Formula; Space group; Functional; Result
C₂IrZr₄; #63; r2SCAN meta-GGA; "interband contribution to ε2 at 3 eV 12; interband contribution to ε2 at 5 eV 11"
AgMg₄Y; #51; r2SCAN meta-GGA; "interband contribution to ε2 at 0.5 eV 70; interband contribution to ε2 at 0.75 eV 50; interband contribution to ε2 at 1 eV 47; interband contribution to ε2 at 1.25 eV 43; interband contribution to ε2 at 1.5 eV 34; interband contribution to ε2 at 2 eV 18"
Al₄NiTm; #63; r2SCAN meta-GGA; "interband contribution to ε2 at 3 eV 19; interband contribution to ε2 at 5 eV 7.8"
Ir₂NiRu; #123; r2SCAN meta-GGA; "interband contribution to ε2 at 3 eV 20; interband contribution to ε2 at 5 eV 5.7"
AuCa₆Pd₅; #71; r2SCAN meta-GGA; "interband contribution to ε2 at 0.5 eV 21; interband contribution to ε2 at 0.75 eV 40; interband contribution to ε2 at 1 eV 58; interband contribution to ε2 at 1.25 eV 42; interband contribution to ε2 at 1.5 eV 20; interband contribution to ε2 at 2 eV 7.4"
RuY₂Zn₃; #166; r2SCAN meta-GGA; "interband contribution to ε2 at 0.5 eV 69; interband contribution to ε2 at 0.75 eV 42; interband contribution to ε2 at 1 eV 33; interband contribution to ε2 at 1.25 eV 26; interband contribution to ε2 at 1.5 eV 21; interband contribution to ε2 at 2 eV 19"
Au₂Ge₄La₃; #12; r2SCAN meta-GGA; "interband contribution to ε2 at 3 eV 13; interband contribution to ε2 at 5 eV 9.4"
CuRbScSe₃; #11; r2SCAN+rVV10; "interband contribution to ε2 at 0.5 eV 14; interband contribution to ε2 at 0.75 eV 5.7; interband contribution to ε2 at 1 eV 2.7; interband contribution to ε2 at 1.25 eV 2.3; interband contribution to ε2 at 1.5 eV 2.6; interband contribution to ε2 at 2 eV 1.8"
Mg6RhAu2; P-3m1; r2SCAN meta-GGA; "interband contribution to ε2 at 0.5 eV 72; interband contribution to ε2 at 0.75 eV 59; interband contribution to ε2 at 1 eV 22; interband contribution to ε2 at 1.25 eV 17; interband contribution to ε2 at 1.5 eV 18; interband contribution to ε2 at 2 eV 18"
As₂La₄SSn; #10; r2SCAN+rVV10; "interband contribution to ε2 at 0.5 eV 23; interband contribution to ε2 at 0.75 eV 20; interband contribution to ε2 at 1 eV 14; interband contribution to ε2 at 1.25 eV 10; interband contribution to ε2 at 1.5 eV 9.2; interband contribution to ε2 at 2 eV 7.5"
BiGa₄Zn; #12; r2SCAN meta-GGA; "interband contribution to ε2 at 0.5 eV 69; interband contribution to ε2 at 0.75 eV 61; interband contribution to ε2 at 1 eV 63; interband contribution to ε2 at 1.25 eV 58; interband contribution to ε2 at 1.5 eV 51; interband contribution to ε2 at 2 eV 45"
CuGa4; Cmmm; r2SCAN meta-GGA; "interband contribution to ε2 at 3 eV 9.7; interband contribution to ε2 at 5 eV 4.0"